DFT-PBEsol gives Ca3FeN3(001) surface [#63] (12.4 Å film) a surface energy of 0.87 J m-2.

DFT-PBEsol predicts that chalcopyrite copper aluminum telluride has a bulk modulus of 58 GPa.